First-principles data

Compound	System	Method	Remark	Result
adsorbate-free Mo(110) surface	ordered monolayer of the thiol C2H6S (R-SH → RS* + ½ H2, R = ethyl), 4.09 molecules per nm², 2 per cell	rev-vdW-DF2	-	number of adsorbate–surface bonds averaged over the molecules 3 per molecule; mean bond length between adsorbate S and surface Mo 2.44 Å
Si-Si scission by HF₂⁻(aq) (Si model cluster: Si(OH)F₂-SiH₃)	3 further explicit waters, etchant at 1 mol/L, associative path	DLPNO-CCSD(T)/CBS//B3LYP-D4 plus ωB97M-V/SMD solvation	this method missed its lab check	free energy of the third intermediate, with the bond cleaved and a new group attached to the centre, with respect to the isolated reactants at 25 °C 33.4 kJ/mol; Gibbs energy of the fourth intermediate relative to the separated reactants (with the bond broken and a new group on the center, 25 °C) 35.6 kJ/mol; G(product complex) − G(separated reactants) at 25 °C -134.0 kJ/mol